[PBE+D3(BJ)] orthorhombic VW2NbS8 (space group No. 25), +0.8% biaxial strain in the (010) plane: magnetization M = 0.11 μ_B/atom
[DFT-PBEsol] orthorhombic CoPdSi2 (space group No. 25), on the lattice of CoNiSi2: magnetization M = 0.06 μ_B/atom
[PBE+U] monoclinic SbReVO6 (space group No. 4): magnetization M = 0.28 μ_B/atom
[DFT-PBEsol] orthorhombic MgCoO2 (space group No. 26): magnetization M = 0.00 μ_B/atom
[DFT-PBE] CoAl (space group P213): magnetization M = 0.16 μ_B/atom
[DFT (LDA)] rhombohedral Fe3GaO6 (space group No. 146), +0.5% biaxial strain in the (0001) plane: magnetization M = 0.50 μ_B/atom
[DFT-PBE] rhombohedral MnSe (space group No. 166), at 4 GPa: magnetization M = 0.00 μ_B/atom
[DFT (LDA)] monoclinic AlVAs2I2 (space group No. 8), -4.5% uniaxial strain along [010], other dimensions held: magnetization M = 0.00 μ_B/atom
[WC] HfZrCrN3 (space group I4mm): magnetization M = 0.45 μ_B/atom
[WC] tetragonal Tb2BiO2 (space group No. 139): magnetization M = 2.37 μ_B/atom
[DFT-PBE] trigonal Ru6Rh7Co (space group No. 156), -1% biaxial strain in the (0001) plane: magnetization M = 0.11 μ_B/atom
[LAK] rhombohedral VF3 (space group No. 167): magnetization M = 0.50 μ_B/atom